{"formula": "ScTe3", "sg": "#63", "xc": "rVV10", "density of states within about 0.2 eV of the Fermi level [states/eV per atom]": 0.325}
{"formula": "FeIr4Rh3", "sg": "C2/m", "case": "(010) surface, 6.7 Å film", "xc": "r2SCAN meta-GGA", "density of states within about 0.2 eV of the Fermi level [states/eV per atom]": 1.210, "spin polarisation near the Fermi level [%]": 5.72, "largest spin moment on one atom [μB]": 3.420}
{"formula": "CaLaPdAu", "case": "(110) film, about 10 Å thick", "xc": "DFT (PBEsol)", "density of states within about 0.2 eV of the Fermi level [states/eV per atom]": 0.809}
{"formula": "Sc5AsSe5(100)", "sg": "#12", "case": "17.1 Å thick", "xc": "HSE06 hybrid DFT", "density of states within about 0.2 eV of the Fermi level [states/eV per atom]": 0.331}
{"formula": "BiYLa(100)", "sg": "#129", "case": "6.9 Å thick", "xc": "DFT-LDA", "density of states within about 0.2 eV of the Fermi level [states/eV per atom]": 1.713}
{"formula": "NiV2Se4", "sg": "C2/m", "case": "(010) surface, 8.3 Å film", "xc": "SG4", "density of states within about 0.2 eV of the Fermi level [states/eV per atom]": 0.868}
{"formula": "Al2Ba3Ge2", "sg": "#71", "xc": "r2SCAN meta-GGA", "density of states within about 0.2 eV of the Fermi level [states/eV per atom]": 0.369}
{"formula": "Ca2La3Ir2", "sg": "C2/m", "xc": "TASK", "density of states within about 0.2 eV of the Fermi level [states/eV per atom]": 0.683}
{"formula": "Nb4WMo5", "sg": "P4/mmm", "xc": "DFT (PBEsol)", "density of states within about 0.2 eV of the Fermi level [states/eV per atom]": 0.589, "shear modulus (Hill average) [GPa]": 103.0, "Young's modulus (Hill average) [GPa]": 271.2, "elastic constant C11 [GPa]": 437.1, "elastic constant C12 [GPa]": 141.5, "elastic constant C13 [GPa]": 155.2}
{"formula": "Ni3C(11-20)", "sg": "#182", "case": "4.5 Å thick", "xc": "DFT (PBEsol)", "density of states within about 0.2 eV of the Fermi level [states/eV per atom]": 0.861}
{"formula": "Al2Sc(11-20)", "sg": "#191", "case": "6.7 Å thick", "xc": "DFT (PBEsol)", "density of states within about 0.2 eV of the Fermi level [states/eV per atom]": 0.706}
{"formula": "BiInAu(11-20)", "sg": "#186", "case": "9.0 Å thick", "xc": "MGGAC", "density of states within about 0.2 eV of the Fermi level [states/eV per atom]": 0.338}